DFT results

Within r2SCAN meta-GGA, Ta6O (C2/m) (at 3 GPa) is found to have a lattice constant a of 9.367 Å, a b of 11.23 Å, a c-axis length of 5.092 Å, a ρ_calc of 16.19 g/cm3, a mean nearest-neighbour distance of 2.269 Å and a shortest O–X distance (X in the first shell) of 2.182 Å.
ScFeSi (Pnma) was studied in HSE06 hybrid DFT, where its cell volume per atom equals 14.4 A^3/atom.